DFT results

VPdAu in Pmmn, 2 + 2 superlattice
functional: DFT-PBEsol
mean nearest-neighbour (NN) distance of gold for a coordination number of 12: 2.776 angstrom

HfLi2AgAuHg in Pm, 1 + 1 superlattice
functional: DFT-r2SCAN
mean nearest-neighbour (NN) distance of gold for a coordination number of 12: 2.963 angstrom
mean nearest-neighbour (NN) distance of silver for a coordination number of 12: 2.969 angstrom

AgAuCu2Co2Sn2 in Pmmm, 2 + 2 superlattice
functional: DFT-r2SCAN
remark: doubtful: the cells may be in different spin or electronic states, so their differences needn't come from the stated change
mean nearest-neighbour (NN) distance of gold for a coordination number of 12: 2.815 angstrom

Hf2Sc4CuAu in Pmmm, 2 + 2 superlattice
functional: DFT-r2SCAN
mean nearest-neighbour (NN) distance of gold for a coordination number of 12: 3.014 angstrom

Ti2AgAu in Pmm2, 1 + 1 superlattice
functional: DFT-r2SCAN
mean nearest-neighbour (NN) distance of gold for a coordination number of 12: 2.883 angstrom

Mg2Pd3Au3 in Pmm2, 1 + 1 superlattice
functional: DFT-r2SCAN
mean nearest-neighbour (NN) distance of gold for a coordination number of 12: 2.845 angstrom